crystal; symmetry; system; functional; remark; result
ordered Hf1.5Zr6.5WP9; P1; middle pair; PBEsol; -; density of states within about 0.4 eV of the Fermi energy 0.478 states/eV per atom
CuAgCo6; C2/m; Ag(Co)^{0} defect (next to 3 Ag, 8 Co and 1 Cu), supercell size: 32 atoms; vdW-DF-C09; -; "density of states within about 0.4 eV of the Fermi energy 1.150 states/eV per atom; DOS spin polarization near EF -69.89 %; net spin magnetic moment per cell 37.25 Bohr magnetons; highest spin magnetic moment among all atomic sites 1.615 Bohr magnetons"
Ag7Au; Fm-3m; Mg(Ag) defect (next to 12 Ag), sublattice concentration 1/28; r2SCAN+SOC; -; density of states within about 0.4 eV of the Fermi energy 0.268 states/eV per atom
Ge10Si5C; P1; Va(Ge)^{0} defect (site 5 of 10), supercell size: 32 atoms; r2SCAN+D3(BJ); -; density of states within about 0.4 eV of the Fermi energy 0.156 states/eV per atom
MoTa2ZrC3; Cm; -; N12; -; density of states within about 0.4 eV of the Fermi energy 0.342 states/eV per atom
Au4RhMg2; I4/mmm; Rh(Au)^{0} defect, supercell size: 28 atoms; PBEsol; -; density of states within about 0.4 eV of the Fermi energy 0.497 states/eV per atom
CuBa2O3; Immm; Bi(Cu) defect, 11.1% Bi doping; r2SCAN+SOC; doubtful: the cells may differ in a second way, such as a distortion that only some of them made, so their differences needn't come from the stated change; density of states within about 0.4 eV of the Fermi energy 0.141 states/eV per atom
Mo2W5Nb; C2/m; Va(Mo)^{0} defect, supercell size: 24 atoms; r2SCAN; -; density of states within about 0.4 eV of the Fermi energy 0.546 states/eV per atom
Ru2B3; P63/mmc; Cr(Ru) defect, sublattice concentration 1/16; SG4; -; density of states within about 0.4 eV of the Fermi energy 0.223 states/eV per atom
Al2Ni3Ta; P4/mmm; -; LAK; -; density of states within about 0.4 eV of the Fermi energy 0.651 states/eV per atom
Y3Si4; Cmcm; -; LDA; -; density of states within about 0.4 eV of the Fermi energy 0.388 states/eV per atom
ordered Sr0.5Ca0.5Pd2In; P-6m2; -; mBEEF; -; density of states within about 0.4 eV of the Fermi energy 0.445 states/eV per atom
Ti3VS8; Immm; -; optB86b-vdW+SOC; -; "density of states within about 0.4 eV of the Fermi energy 0.449 states/eV per atom; highest spin magnetic moment among all atomic sites 0.828 Bohr magnetons; largest orbital moment magnitude on any atom 0.019 Bohr magnetons"
LiBa3Ta2O9; P-3m1; Ru substituting for Ta, 1 in 6; HSE06; -; density of states within about 0.4 eV of the Fermi energy 0.057 states/eV per atom
AgCu3Al6; P3m1; Zn substituting for Cu (site 1 of 3), 1 in 12; r2SCAN; -; density of states within about 0.4 eV of the Fermi energy 0.258 states/eV per atom
FeCo2Ni5; Cmmm; -; HSE06; -; "density of states within about 0.4 eV of the Fermi energy 0.306 states/eV per atom; DOS spin polarization near EF -27.31 %; highest spin magnetic moment among all atomic sites 3.346 Bohr magnetons; Co3Ni5–Fe3Ni5 mixing energy (Cmmm endmembers as reference) -7.213 meV/atom"
α′-Ag3In; Pm-3m; Al substituting for In, 1 in 8; r2SCAN; doubtful; density of states within about 0.4 eV of the Fermi energy 0.307 states/eV per atom
AuPt2Sc3; P4/mmm; Cu(Pt) defect, sublattice concentration 1/8; OFR2; -; density of states within about 0.4 eV of the Fermi energy 0.632 states/eV per atom
PdLaMg2; Cmcm; Pb(Mg) defect, sublattice concentration 1/12; r2SCAN+rVV10; -; density of states within about 0.4 eV of the Fermi energy 0.513 states/eV per atom
Pb3Fe2V; Cmmm; -; GAM; -; "density of states within about 0.4 eV of the Fermi energy 0.866 states/eV per atom; DOS spin polarization near EF -13.21 %; highest spin magnetic moment among all atomic sites 2.736 Bohr magnetons"
Zr2S; P63/mmc; Kr(i)^{0} defect, supercell size: 24 atoms; HSE12; -; density of states within about 0.4 eV of the Fermi energy 0.350 states/eV per atom
ZnCuNiSr; R3m; Pt(Ni) defect, sublattice concentration 1/8; WC; -; density of states within about 0.4 eV of the Fermi energy 0.498 states/eV per atom
ordered Mo0.5W0.5Pt2Si3; Pm; -; r2SCAN; -; "density of states within about 0.4 eV of the Fermi energy 0.200 states/eV per atom; MoPt2Si3–WPt2Si3 mixing energy (Pmc21 endmembers as reference) -0.528 meV/atom"
AlNbTiC; P-3m1; -; rev-vdW-DF2; -; density of states within about 0.4 eV of the Fermi energy 0.346 states/eV per atom
YAuSi; P31m; neutral Si vacancy (next to 6 Au and 3 Y), 27-atom cell; TM; -; density of states within about 0.4 eV of the Fermi energy 0.308 states/eV per atom
Bi2PtNiO8; P2/m; Sn(Bi) defect, sublattice concentration 1/4; PBEsol+SOC; -; "density of states within about 0.4 eV of the Fermi energy 0.358 states/eV per atom; net spin magnetic moment per cell 2.98 Bohr magnetons; highest spin magnetic moment among all atomic sites 1.032 Bohr magnetons; largest orbital moment magnitude on any atom 0.162 Bohr magnetons"
ZnSr2Ba; C2/m; Va(Zn)^{0} defect, supercell size: 32 atoms; r2SCAN; -; density of states within about 0.4 eV of the Fermi energy 1.017 states/eV per atom
CaLaIr4As4; P4/mmm; -; PBEsol; -; density of states within about 0.4 eV of the Fermi energy 0.494 states/eV per atom
Ga4Pd3Ba; P4/mmm; -; optB88-vdW; -; density of states within about 0.4 eV of the Fermi energy 0.450 states/eV per atom
Sn4PdPt; P4/mmm; Ag(Pt) defect, sublattice concentration 1/4; HSEsol; -; density of states within about 0.4 eV of the Fermi energy 0.308 states/eV per atom
Zr3ScY2N6; C2/m; Va(N)^{0} defect (site 2 of 2), supercell size: 36 atoms; HSE06; -; density of states within about 0.4 eV of the Fermi energy 0.204 states/eV per atom
ZrPd3; I4/mmm; neutral Pd-on-Zr antisite, 32-atom cell; PBEsol; -; density of states within about 0.4 eV of the Fermi energy 0.542 states/eV per atom